DFT results

Compound; System; Functional; Remark; ΔWF upon coating [eV]
bare Rh(111); ordered monolayer of the alcohol C18H38O (R-OH → RO* + ½ H2, R = octadecyl), 4.6 molecules per nm², 2 per cell; r²SCAN+rVV10 on rev-vdW-DF2 geometries; "this kind of calculation missed its lab check; such changes were mostly too negative"; -1.38
bare Co(0001) substrate; ordered monolayer of the alcohol C12H26O (R-OH → RO* + ½ H2, R = dodecyl), Γ = 4.76 molecules nm⁻², 1/cell; r²SCAN+rVV10 on rev-vdW-DF2 geometries; "this kind of calculation missed its lab check; such changes were mostly too negative"; -2.11